DFT results

formula; symmetry; method; remark; highest phonon wavenumber at q = 0 (without LO–TO splitting) [cm-1]
orthorhombic AlW3Nb4; Pmmm; MACE-MPA-0 (machine-learned potential); without LO-TO splitting; 308